decomposition of surface-bound SiBrN(CH3)2 to surface-bound N(CH3)2 and SiBr on silicon-terminated tetragonal MoSi2(112) by harmonic transition-state theory on RPBE//rev-vdW-DF2 => log10 of the forward rate constant in s⁻¹ at 200 °C 12.8, log10 of the forward rate constant in s⁻¹ at 300 °C 12.8, log10 of the forward rate constant in s⁻¹ at 400 °C 12.9
zinc-blende InP (F-43m), Si on P's site, charge -1, atom: P with 4 In at 2.54 to 2.58 Å, 4.2 Å from the defect by HSE06 ΔSCF on r2SCAN geometries (remark: such values missed their lab check, which had only other elements; one k-point can split like atoms by about 0.3 eV) => P 2p core-level shift relative to the perfect crystal -0.30 eV